Task: estimate the GW (G₀W₀@r2SCAN) result for δ-AlO(OH) (Pmn2$_{1}$).
Answer: calculated band-gap energy 9.47 eV

Q: What does the free ion's multiplets give for Sr$_{3}$EuRhO$_{6}$ (R$\bar{3}$c)?
A: The free-ion μ$_{eff}$ of the f ion at room temperature is 3.1 μB.

Task: estimate the PBE result for the (311) facet of rock-salt PaN.
Answer: surface energy γ 1.99 J/m2

Task: estimate the effective-mass theory with HSE06 parameters and dopant level result for GaAs:Ge ([Ge] = 1×10¹³ cm⁻³, ε = −0.31%).
Answer: binding energy 29.3 meV and root-mean-square radius 3.41 nm

Q: What does PBE give for ThAu$_{2}$ (P6/mmm)?
A: The formation energy is -0.74 eV/atom.

Task: estimate the r²SCAN result for Ru$_{3}$ZnGaAl$_{3}$ (P4mm).
Answer: mean atomic volume 13.6 Å³/atom

Task: estimate the HSE06 result for Cs2KRhF6 (Fm-3m).
Answer: calculated band-gap energy 4.69 eV

Task: estimate the r2SCAN+rVV10 result for Tl$_{11}$Sm$_{11}$In$_{2}$Se$_{24}$ (P$\bar{3}$m1).
Answer: mean atomic volume 29.5 Å³/atom

Task: estimate the an optimally tuned hybrid with spin-orbit coupling result for CsAlO$_{2}$ (Fd$\bar{3}$m).
Answer: calculated band-gap energy 7.59 eV

Task: estimate the r2SCAN+D4 result for 1T-TiSe$_{2}$.
Answer: formation energy -1.31 eV/atom

Task: estimate the HSE06+D3 result for ZrS2Cl2 (C2/m).
Answer: net spin moment 0.00 μB per atom

Task: estimate the r²SCAN result for HoNiC (P42/mmc) (remark: 4f moments left out).
Answer: net spin moment 0.00 μB per atom